Simulation summary

hydroxylated monoclinic HfO2(-111), with 2.3 terminal OH, 2.3 bridging OH and 2.3 H2O per nm², C atom (in CHO2; bonded to H and 2 O) of reacted HCOOH (split into CHO2 (on Hf) and H (on O)), coverage 0.76 per nm² | HSE06 ΔSCF on r²SCAN+rVV10 geometries (remark: its lab check passed, but had no case like this; other products may be lower; less sure, as electrons probably drifted into a level that the hole pulls down) | E$_B$(C 1s) (adsorbate-free surface E$_{vac}$ = 0, calibrated to one experimental line) 293.81 eV